Calculated properties

Within DFT (r2SCAN), Sr2AgCu3Sb4 (space group P-4m2) is found to have a density of states N(E) averaged over approximately E_F ± 0.4 eV of 0.294 states/eV per atom.
A 2D sheet of BSe (space group P-3m1) (3 layers) was studied in EV93, where its ionization energy equals 4.8 eV.
Within DFT (PBEsol), neutral H(i) in Co7P4 (space group P-6m2) (33-atom cell) is found to have a density of states N(E) averaged over approximately E_F ± 0.4 eV of 0.961 states/eV per atom, a spin polarization near the Fermi level of -16.24 %, a total spin moment m_s of the cell of 0.582 Bohr magnetons and a largest local spin magnetic moment μ_spin of 0.459 Bohr magnetons.
Within r2SCAN+D3(BJ), TiZrSeTe3 (space group P1) is found to have a unit cell dimension a of 3.824 Å, a lattice parameter b of 6.642 Å, a unit-cell edge length c of 7.570 Å, a volumetric mass density of 5.997 g/cm^3, a mean nearest-neighbour (NN) spacing of 2.692 Å and a mean Ti–neighbor distance (6 nearest neighbors) of 2.752 Å.
Within TM, La4Y2PSb5 (space group P-1) (remark: doubtful: it includes the strain energy of another functional's geometry) is found to have a ΔH_mix relative to La6PSb5 (C2/m) and Y6PSb5 (C2/m) of 12.91 meV/atom.
Li2PbI4 (space group P-1) was studied in hybrid DFT (HSE06), where its theoretical bandgap energy equals 3.1 eV.
FrYO2 (space group P63/mmc) was studied in PET-MAD-S 1.6 (machine-learned potential), where its polycrystalline shear modulus in the Voigt-Reuss-Hill approximation equals 31.97 GPa, its polycrystalline Young's modulus (Hill) equals 85.95 GPa, its elastic stiffness constant C11 equals 180.4 GPa, its elastic stiffness constant C12 equals 62.64 GPa, its elastic stiffness constant C13 equals 37.93 GPa and its elastic stiffness constant C33 equals 191.1 GPa.
Al(Ti) in TiS (space group P-6m2) (1 in 18) was studied in DFT (PBEsol), where its density of states N(E) averaged over approximately E_F ± 0.4 eV equals 0.365 states/eV per atom.
ScBi3Se6 (space group P2_1/m) was studied in DFT (PBEsol), where its cell volume per atom equals 27 Å^3/atom.
Within DFT (r2SCAN), the (10-11) surface of Sn4Bi2P (space group R-3m) (7.4 Å film) is found to have an E_vac − E_F of 4.2 eV.
Within r2SCAN+D3(BJ), a sheet of ZrTiS2Se2 (space group P2/m) (2 layers) is found to have a mean nearest-neighbour (NN) spacing of 2.509 Å, a separation of the outermost nuclei along the surface normal of 9.218 Å and a mean interlayer distance of 5.988 Å.
Within r2SCAN+SOC, the (110) surface of LiTaRuSi (space group F-43m) (6.4 Å film) is found to have a theoretical bandgap energy of 0.0 eV.
Within SevenNet-l3i5 (machine-learned potential), K2CuCoH6 (space group P-3m1) is found to have a formation energy of -0.2 eV/atom.
Within DFT (PBEsol), a neutral Si vacancy (site 3 of 7) in GeSi11 (space group R3) (48-atom cell, Si-rich) (remark: doubtful) is found to have an E_form of 3.4 eV.
Within DFT-LDA, the (110) facet of CaLaNiCu (space group Amm2) (5.7 Å film) is found to have a density of states N(E) averaged over approximately E_F ± 0.2 eV of 0.814 states/eV per atom.
Within mBEEF, a neutral N interstitial in NbN (space group P-62m) (36-atom cell, N-rich) (remark: doubtful: it includes the strain energy of another functional's geometry) is found to have an E_form of 1.0 eV.
Within rev-vdW-DF2, Al substituting for Mg in MgNiAu6 (space group P4/mmm) (1 in 4) (remark: doubtful: it includes the strain energy of another functional's geometry) is found to have a ΔE_sub of 0.6 eV.
Within DFT (r2SCAN), neutral Y(Sc) (site 2 of 2) in YSc7N8 (space group Fm-3m) (32-atom cell) is found to have an average outward breathing displacement of the defect's nearest neighbours of 0.056 Å and a largest displacement magnitude among host-lattice atoms of 0.062 Å.
Within DFT (PBEsol), Ti4ZnGa11 (space group P4mm) is found to have a density of states N(E) averaged over approximately E_F ± 0.4 eV of 0.311 states/eV per atom.
Neutral V(S) (site 1 of 3) in Mg2Pb3S3Se2 (space group Cm) (30-atom cell, from the pure elements) was studied in optB86b-vdW (remark: doubtful: it includes the strain energy of another functional's geometry), where its E_form equals 3.0 eV.
The (11-20) facet of Ni2CuAl4 (space group R-3m) (4.1 Å film) was studied in hybrid DFT (HSE06), where its density of states N(E) averaged over approximately E_F ± 0.2 eV equals 0.406 states/eV per atom.
Within OFR2, Cu10In5B5AsS19 (space group P1) is found to have a largest local spin magnetic moment μ_spin of 0.141 Bohr magnetons.
Ir(Co) in CaCoGa4 (space group P2_1/m) (1 in 4) was studied in DFT (r2SCAN), where its unit cell dimension a equals 4.092 Å, its lattice parameter b equals 6.551 Å, its unit-cell edge length c equals 8.055 Å, its mean dopant–neighbour distance over the 7 closest atoms equals 2.528 Å and its relative change in mean atomic volume equals 1.723 %.
Neutral V(N) in Al4NP3 (space group Amm2) (32-atom cell, from the pure elements) was studied in optB88-vdW (remark: doubtful: it includes the strain energy of another functional's geometry), where its E_form equals 4.0 eV.